Calculated properties

Within transition-state theory on rev-vdW-DF2//r2SCAN+rVV10 (no better than guessing on published processes), the initial uptake of (cyclopentadienyl)tris(dimethylamido)hafnium after the inhibitor 1,3-dimethylimidazol-2-ylidene (100 Pa; a full layer wherever it stays) on bare Cu(111) versus amorphous HfO2 with 6.7 OH per nm² (precursor at 10 Pa) (remark: this method missed its lab check on sticking probabilities; first steps on ideal surfaces, not a film's selectivity; one patch of a glass that a learned potential made; this approach missed its lab check on selectivity; uptake on Cu(111) is rough) is found to have a log10 of the relative uptake rate on Cu(111) versus HfO2 at 250 °C of -18.2 and a log10 of the relative uptake rate on Cu(111) versus HfO2 at 350 °C of -16.0.